DFT-PBEsol gives Co1 F4 Mn1 in Cmmm (remark: not the ground state) a lowest Γ-point phonon frequency excluding acoustic modes (imaginary reported as negative) of 57.37 1/cm. WC gives TaNbS8 in P422 (remark: doubtful) a density of states N(E) averaged over approximately E_F ± 0.4 eV of 0.238 states/eV per atom. DFT (LDA) gives Fe2CoNi in P4/mmm a density of states N(E) averaged over approximately E_F ± 0.4 eV of 1.257 states/eV per atom, a near-E_F spin polarization of -4.91 % and a maximum local spin moment of 2.274 μB. rev-vdW-DF2 predicts that Bi1 Sb1 Sn1 Te4 in R3m has a cell parameter a of 4.404 angstrom, a c-axis lattice parameter of 41.75 angstrom, a mass density of 6.819 g/cc, an average nearest-neighbor distance of 3.102 angstrom and an average interlayer distance d of 13.92 angstrom. DFT (LDA) predicts that a sheet of beta-gallium(II) sulfide in P63/mmc (2L) has an effective mass of electrons of 0.50 m₀. WC gives a sheet of Hf1 S2 Se2 Sn1 a density of states N(E) averaged over approximately E_F ± 0.4 eV of 0.280 states/eV per atom. EAM (force field) predicts that Al4 Ni3 in C2/m has a mean atomic volume of 14 Å3/atom. DFT-PBE predicts that C3 Ti2 Zr1 in P-3m1 has a mean atomic volume of 11 Å3/atom. DFT-PBE gives the C1 Si1 W2(11-20) surface in P-6m2 (film thickness 7.4 Å) a computed energy band gap of 0.0 eV. PBE+D3(BJ) predicts that a sheet of Cl1 Ga1 Te1 in Pnnm (layer number N = 1) has a CBM depth below vacuum of 4.2 eV. DFT (r2SCAN) predicts that a neutral Ga vacancy (site 2 of 3) in Ga3AlO6 in Cm (40-atom cell) has a total magnetization of the cell of 3 μB and a maximum local spin moment of 0.733 μB. PBE0 gives Al2 C1 Te1 in R3m a computed energy band gap of 1.1 eV.